Computed values

| Compound | Space group | Case | Method | Remark | Result |
|---|---|---|---|---|---|
| α-alumina | R-3c | oxygen-site vacancy complexed with a hafnium substitutional on aluminum (VO–HfAl), charge -1, spin 1, about C1 symmetry, nucleus: O with 4 Al at 1.82 to 1.97 Å, 3.15 Å from the atom with the most spin | PBEsol on HSE06 geometries | the ground state is unsure | ¹⁷O Fermi contact term -25.1 MHz; electron–nuclear dipolar coupling constant T for ¹⁷O (A∥ = A_iso + 2T) -3.01 MHz; nuclear quadrupole coupling constant of ¹⁷O 2.02 MHz; spin density integrated over the atom's Voronoi cell 0.053 electrons |
| polar orthorhombic hafnium oxide | Pca2_1 | magnesium substitutional on hafnium (MgHf), charge -1, spin 1/2, about C1 symmetry, nucleus: O with 1 Mg at 2.11 Å and 2 Hf at 2.24 to 2.26 Å, with the most spin | DD-PBE0 on HSE06 geometries | this charge is never the stable one; the electron may be partly the host's own | ¹⁷O Fermi contact term -44.5 MHz; electron–nuclear dipolar coupling constant T for ¹⁷O (A∥ = A_iso + 2T) -124 MHz; nuclear quadrupole coupling constant of ¹⁷O -14.2 MHz; spin density integrated over the atom's Voronoi cell 0.833 electrons |
| monoclinic zirconia | P2_1/c | yttrium substitutional on zirconium complexed with a scandium substitutional on zirconium (YZr–ScZr), charge -1, spin 1/2, about C1 symmetry, nucleus: O with 2 Zr at 2.00 to 2.12 Å and 1 Y at 2.17 Å, 2.9 Å from the atom with the most spin | PBEsol on HSE06 geometries | this charge is never the stable one | ¹⁷O Fermi contact term -4.37 MHz; electron–nuclear dipolar coupling constant T for ¹⁷O (A∥ = A_iso + 2T) -7.94 MHz; nuclear quadrupole coupling constant of ¹⁷O -1.07 MHz; spin density integrated over the atom's Voronoi cell 0.051 electrons |
| HfSiO4 (hafnium silicate) | I4_1/amd | silicon-on-hafnium antisite defect complexed with a boron substitutional on silicon (SiHf–BSi), charge -2, spin 1/2, about Cs symmetry, nucleus: O with 1 Si at 1.63 Å and 2 Hf at 2.08 to 2.34 Å, 4.71 Å from the atom with the most spin | r²SCAN on HSE06 geometries | in a test radical the isotropic part was over 25% off the all-electron value | ¹⁷O Fermi contact term -9.52 MHz; electron–nuclear dipolar coupling constant T for ¹⁷O (A∥ = A_iso + 2T) -1.07 MHz |